Simulation summary

Q: What does r2SCAN give for rhombohedral Ca2ZrSnO6 (R3) (T = 600 K)?
A: The frequency below which heat is carried (50%) is 77 cm-1 and the frequency below which heat is carried (90%) is 229 cm-1.

Q: What does r²SCAN+rVV10 give for orthorhombic Ca2MgBi2 (Cmc21) (T = 300 K)?
A: The frequency below which heat is carried (50%) is 28 cm-1 and the frequency below which heat is carried (90%) is 77 cm-1.

Q: What does r2SCAN give for monoclinic YBi2InO6 (P21/c) (T = 300 K)?
A: The frequency below which heat is carried (50%) is 47 cm-1 and the frequency below which heat is carried (90%) is 179 cm-1.

Task: estimate the r²SCAN+rVV10 result for IrTe6Br3 (R-3c) (at 300 K).
Answer: frequency below which heat is carried (50%) 31 cm-1 and frequency below which heat is carried (90%) 98 cm-1